Computed values

When CHC(CF<sub>3</sub>)(O)O(a) → CF<sub>3</sub>C(O)O(a) + CH(a) on the iridium (100) surface is calculated with harmonic transition-state theory on r²SCAN+rVV10//rev-vdW-DF2 (remark: the same calculation in rev-vdW-DF2 missed its lab check on barriers), the log10 k<sub>f</sub>(200 °C) in s⁻¹ is 7.0, the log10 k<sub>f</sub>(300 °C) in s⁻¹ is 8.2, the log10 k<sub>f</sub>(400 °C) in s⁻¹ is 9.0 and the common logarithm of the rate constant of the back reaction in s⁻¹ per site, at 300 °C and unit coverages is -4.0.
We ran harmonic transition-state theory on optB88-vdW//rev-vdW-DF2 on the reaction Ru(PhEt)* → Ru* + PhEt* on Ru(10-15) (PhEt: ethylbenzene) (remark: the same calculation in rev-vdW-DF2 missed its lab check on barriers; an adsorbate's ring lies on the surface, and has nearly left its metal; the barrier may be too low, as DFT didn't follow the whole path) and found that its log10 k<sub>f</sub>(200 °C) in s⁻¹ is 3.4, its log10 k<sub>f</sub>(300 °C) in s⁻¹ is 5.0 and its log10 k<sub>f</sub>(400 °C) in s⁻¹ is 6.2.
When the reaction NiCp(NO)* → Ni(Cp)* + NO* on Ni/Si-terminated NiSi(111) precovered with 2.6 H per nm² (surface cell area 1.16 nm²) is calculated with harmonic transition-state theory on r²SCAN+rVV10//rev-vdW-DF2 (remark: the same calculation in rev-vdW-DF2 missed its lab check on clean surfaces' barriers; the layer rearranges into a higher form than its reference, and a lower one may exist; may be too fast, as any rise to the separated fragments isn't counted), the log10 k<sub>f</sub>(200 °C) in s⁻¹ is 8.5, the log10 k<sub>f</sub>(300 °C) in s⁻¹ is 9.3, the log10 k<sub>f</sub>(400 °C) in s⁻¹ is 9.8 and the base-10 logarithm of the reaction probability per incident gas molecule at 300 °C, if not blocked by the layer is 0.0.
We ran harmonic transition-state theory on RPBE//rev-vdW-DF2 on *RhCl(PF3)2 → *Rh(PF3)2 + *Cl on Rh(211) predosed with silicon to 4.5 atoms nm⁻² (simulation cell of 1.78 nm² in the surface plane) (remark: a bond is so stretched that an adsorbate may be little more than its pieces; it may split as it lands; the barrier may be far too high, as the path may not begin at the reactant's lowest pose; the barrier may be far too high, as the top wasn't joined to the reactant; no saddle, as the path falls straight to the products; may be too fast, as any rise to the separated fragments isn't counted) and found that its log10 k<sub>f</sub>(200 °C) in s⁻¹ is 8.8, its log10 k<sub>f</sub>(300 °C) in s⁻¹ is 9.5 and its log10 k<sub>f</sub>(400 °C) in s⁻¹ is 9.9.
We ran harmonic transition-state theory on rev-vdW-DF2 on the reaction Al(CH3)3* → Al(CH3)2* + CH3* on Al-terminated θ-CuAl2(001) precovered with 3.8 (Cp) per nm² (surface cell area 1.83 nm²) (remark: this method missed its lab check on clean surfaces' barriers; the surface itself rearranges; the barrier may be far too high, as the path may not begin at the reactant's lowest pose; the layer rearranges into a higher form than its reference, and a lower one may exist; the search may have missed a lower arrangement of the layer) and found that its log10 k<sub>f</sub>(200 °C) in s⁻¹ is -5.6, its log10 k<sub>f</sub>(300 °C) in s⁻¹ is -2.6 and its log10 k<sub>f</sub>(400 °C) in s⁻¹ is -0.5.
We ran harmonic transition-state theory on optB88-vdW//rev-vdW-DF2 on *HN(CH<sub>3</sub>)<sub>2</sub> → *N(CH<sub>3</sub>)<sub>2</sub> + *H on the Co/Si-terminated CoSi<sub>2</sub>(110) facet (remark: the same calculation in rev-vdW-DF2 missed its lab check on barriers) and found that its log10 k<sub>f</sub>(200 °C) in s⁻¹ is 4.1, its log10 k<sub>f</sub>(300 °C) in s⁻¹ is 5.7, its log10 k<sub>f</sub>(400 °C) in s⁻¹ is 6.9, its common logarithm of the rate constant of the back reaction in s⁻¹ per site, at 300 °C and unit coverages is 3.2 and its log10 of the reaction probability per gas-surface collision at 300 °C is -1.0.
When CH<sub>3</sub>CH<sub>2</sub>I* dissociation to CH<sub>2</sub>CH<sub>2</sub>I* + H* on CO/Mo(110) with 10.7 CO species/nm² (surface cell area 1.12 nm²) is calculated with harmonic transition-state theory on optB88-vdW//rev-vdW-DF2 (remark: the same calculation in rev-vdW-DF2 missed its lab check on clean surfaces' barriers; the barrier may be too high, as the path starts above the reactants' lowest state; further bonds break past the saddle), the log10 k<sub>f</sub>(200 °C) in s⁻¹ is 0.8, the log10 k<sub>f</sub>(300 °C) in s⁻¹ is 2.8, the log10 k<sub>f</sub>(400 °C) in s⁻¹ is 4.2, the common logarithm of the rate constant of the back reaction in s⁻¹ per site, at 300 °C and unit coverages is 12.7 and the base-10 logarithm of the reaction probability per incident gas molecule at 300 °C, if not blocked by the layer is -11.6.
When the reaction Ru(dmbd)(CO)3* → Ru(CO)3* + dmbd* on Al-terminated RuAl(100) precovered with 6.2 CH3 per nm² (1.61 nm² cell, dmbd: 2,3-dimethylbutadiene) is calculated with harmonic transition-state theory on RPBE//rev-vdW-DF2 (remark: a lower path may have been missed; DFT didn't follow the whole path; may be too fast, as any rise to the separated fragments isn't counted; the reactant is unbound in this method, so this means little), the log10 k<sub>f</sub>(200 °C) in s⁻¹ is -12.9, the log10 k<sub>f</sub>(300 °C) in s⁻¹ is -8.4 and the log10 k<sub>f</sub>(400 °C) in s⁻¹ is -5.3.
When the reaction Ni(dmap)2* → Ni(dmap)* + dmap* on Al/Ni-terminated NiAl(110) precovered with 21.9 Ni per nm² (1.64 nm² cell, dmap: 1-dimethylamino-2-propoxide) is calculated with harmonic transition-state theory on rev-vdW-DF2 (remark: this method missed its lab check on clean surfaces' barriers; the program warned about an electronic state; DFT didn't follow the whole path; may be too fast, as any rise to the separated fragments isn't counted), the log10 k<sub>f</sub>(200 °C) in s⁻¹ is 9.7, the log10 k<sub>f</sub>(300 °C) in s⁻¹ is 10.3, the log10 k<sub>f</sub>(400 °C) in s⁻¹ is 10.7 and the log10 of the reaction probability per gas-surface collision at 300 °C is 0.0.
We ran harmonic transition-state theory on rev-vdW-DF2 on the Al(CH<sub>3</sub>)<sub>3</sub>–F bond-breaking step Al(CH<sub>3</sub>)<sub>3</sub>F* → Al(CH<sub>3</sub>)<sub>3</sub>* + F* on Al-terminated D023-ZrAl<sub>3</sub>(110) (remark: this method missed its lab check on barriers) and found that its log10 k<sub>f</sub>(200 °C) in s⁻¹ is 1.7, its log10 k<sub>f</sub>(300 °C) in s⁻¹ is 3.5, its log10 k<sub>f</sub>(400 °C) in s⁻¹ is 4.8 and its common logarithm of the rate constant of the back reaction in s⁻¹ per site, at 300 °C and unit coverages is 2.0.
When the reaction Rh(CH2CHCH2)(CO)2* → Rh(CH2CHCH2)(CO)* + CO* on Al/Rh-terminated RhAl(110) precovered with 4.0 Al(CH3) per nm² (1.01 nm² cell) is calculated with harmonic transition-state theory on optB88-vdW//rev-vdW-DF2 (remark: the same calculation in rev-vdW-DF2 missed its lab check on clean surfaces' barriers; an adsorbed state may be short-lived), the log10 k<sub>f</sub>(200 °C) in s⁻¹ is 12.4, the log10 k<sub>f</sub>(300 °C) in s⁻¹ is 12.5 and the log10 k<sub>f</sub>(400 °C) in s⁻¹ is 12.6.
We ran harmonic transition-state theory on RPBE//rev-vdW-DF2 on the reaction SiFCH3* → CH3* + SiF* on Si-terminated Mo5Si3(110) and found that its log10 k<sub>f</sub>(200 °C) in s⁻¹ is -4.9, its log10 k<sub>f</sub>(300 °C) in s⁻¹ is -1.9, its log10 k<sub>f</sub>(400 °C) in s⁻¹ is 0.2 and its common logarithm of the rate constant of the back reaction in s⁻¹ per site, at 300 °C and unit coverages is 3.1.
We ran harmonic transition-state theory on optB88-vdW//rev-vdW-DF2 on the dissociation of adsorbed Si<sub>3</sub>H<sub>8</sub> into adsorbed SiH<sub>3</sub>SiH<sub>2</sub>SiH<sub>2</sub> and H on the I-covered, Si-terminated NbSi<sub>2</sub>(10-12) surface (5.2 I nm⁻²) (surface cell area 1.53 nm²) (remark: the same calculation in rev-vdW-DF2 missed its lab check on clean surfaces' barriers; an adsorbed state may be short-lived; the surface itself rearranges; the layer rearranges into a higher form than its reference, and a lower one may exist; no saddle, as the path falls straight to the products) and found that its log10 k<sub>f</sub>(200 °C) in s⁻¹ is 9.2, its log10 k<sub>f</sub>(300 °C) in s⁻¹ is 9.5 and its log10 k<sub>f</sub>(400 °C) in s⁻¹ is 9.7.
When Mo(NH)I<sub>3</sub>* → MoNI<sub>3</sub>* + H* on the Mo/N-terminated β-Mo<sub>2</sub>N(001) surface is calculated with harmonic transition-state theory on RPBE//rev-vdW-DF2 (remark: the program warned about an electronic state; further bonds break past the saddle), the log10 k<sub>f</sub>(200 °C) in s⁻¹ is 3.8, the log10 k<sub>f</sub>(300 °C) in s⁻¹ is 5.5, the log10 k<sub>f</sub>(400 °C) in s⁻¹ is 6.6 and the common logarithm of the rate constant of the back reaction in s⁻¹ per site, at 300 °C and unit coverages is 4.9.
When the reaction Ni(CH3)Cl* → NiCl* + CH3* on Al-terminated Ni2Al3(10-11) is calculated with harmonic transition-state theory on optB88-vdW//rev-vdW-DF2 (remark: the same calculation in rev-vdW-DF2 missed its lab check on barriers; the saddle has no imaginary mode on a rigid slab), the log10 k<sub>f</sub>(200 °C) in s⁻¹ is 10.1, the log10 k<sub>f</sub>(300 °C) in s⁻¹ is 10.5, the log10 k<sub>f</sub>(400 °C) in s⁻¹ is 10.8 and the common logarithm of the rate constant of the back reaction in s⁻¹ per site, at 300 °C and unit coverages is 6.7.
We ran harmonic transition-state theory on rev-vdW-DF2 on the dissociation of adsorbed SiCl<sub>4</sub> into adsorbed SiCl<sub>3</sub> and Cl on the Br-covered, Si-terminated TaSi<sub>2</sub>(10-12) surface (6.5 Br nm⁻²) (surface cell area 1.53 nm²) (remark: this method missed its lab check on clean surfaces' barriers; the barrier may be too high, as the path starts above the reactants' lowest state; the layer rearranges into a higher form than its reference, and a lower one may exist; DFT didn't follow the whole path; may be too fast, as any rise to the separated fragments isn't counted) and found that its log10 k<sub>f</sub>(200 °C) in s⁻¹ is -11.6, its log10 k<sub>f</sub>(300 °C) in s⁻¹ is -7.5, its log10 k<sub>f</sub>(400 °C) in s⁻¹ is -4.6 and its base-10 logarithm of the reaction probability per incident gas molecule at 300 °C, if not blocked by the layer is -20.5.
When the reaction Pt(CH3)2(CO)2* → Pt(CH3)(CO)2* + CH3* on Si-terminated PtSi(011) (axes b < a < c) precovered with 15.8 Si per nm² (1.58 nm² cell) is calculated with harmonic transition-state theory on rev-vdW-DF2 (remark: this method missed its lab check on clean surfaces' barriers; the surface itself rearranges; the barrier may be too high, as the path starts above the reactants' lowest state; the search may have missed a lower arrangement of the layer; may be too fast, as any rise to the separated fragments isn't counted), the log10 k<sub>f</sub>(200 °C) in s⁻¹ is 5.3, the log10 k<sub>f</sub>(300 °C) in s⁻¹ is 6.4 and the log10 k<sub>f</sub>(400 °C) in s⁻¹ is 7.1.
We ran harmonic transition-state theory on RPBE//rev-vdW-DF2 on the NO* → N* + O* step on the mixed Hf–N-terminated HfN(100) slab (remark: the path may rise further; only an estimate, as no saddle converged) and found that its log10 k<sub>f</sub>(200 °C) in s⁻¹ is 9.7, its log10 k<sub>f</sub>(300 °C) in s⁻¹ is 10.2, its log10 k<sub>f</sub>(400 °C) in s⁻¹ is 10.6 and its common logarithm of the rate constant of the back reaction in s⁻¹ per site, at 300 °C and unit coverages is -2.8.